Computed values

RPBE on rescaled r2SCAN geometries run on AlNTi2 [P6_3/mmc, hexagonal], Cl bound to the N vacancy (remark: not checked against measurements) finished: log₁₀ cv for 50% Cl trapping at 100 °C (cv in vacancies per host atom) = -29.1, log₁₀ cv for 50% Cl trapping at 400 °C (cv in vacancies per host atom) = -16.2, log₁₀ cv for 50% Cl trapping at 800 °C (cv in vacancies per host atom) = -10.3
PBEsol on rescaled r2SCAN geometries run on tungsten mononitride [Pm-3m, cubic], Cl bound to the W vacancy (remark: not checked against measurements; the lowest interstitial has a host atom off its site, which may take a high barrier to reach; in the undisturbed crystal it would dissolve less, bind to vacancies much more strongly and perhaps move faster) finished: log₁₀ cv for 50% Cl trapping at 100 °C (cv in vacancies per host atom) = -55.6, log₁₀ cv for 50% Cl trapping at 400 °C (cv in vacancies per host atom) = -31.0, log₁₀ cv for 50% Cl trapping at 800 °C (cv in vacancies per host atom) = -19.5
PBEsol on rescaled r2SCAN geometries run on titanium aluminide [P4/mmm, tetragonal], Cl bound to the Ti vacancy (remark: not checked against measurements; run without spin, though r2SCAN would give the crystal moments) finished: log₁₀ cv for 50% Cl trapping at 100 °C (cv in vacancies per host atom) = -35.0, log₁₀ cv for 50% Cl trapping at 400 °C (cv in vacancies per host atom) = -20.1, log₁₀ cv for 50% Cl trapping at 800 °C (cv in vacancies per host atom) = -13.1